Computed values

Formula  Functional  Remark  Result
CHNH2 adsorbed on Mo(321)  rev-vdW-DF2  -  shortest C–Mo bond length between adsorbate and surface 2.10 Å; shortest N–Mo bond length between adsorbate and surface 2.25 Å; d_C–H of the adsorbed species 1.10 Å; d_C–N of the adsorbed species 1.43 Å; d_N–H of the adsorbed species 1.02 Å
CH2NCH adsorbed on Mo/N-terminated β-Mo2N(001)  rev-vdW-DF2  the program warned about an electronic state  shortest C–Mo bond length between adsorbate and surface 2.10 Å; shortest N–Mo bond length between adsorbate and surface 2.12 Å; longest C–H bond in the adsorbed species 1.11 Å; d_C–N of the adsorbed species 1.41 Å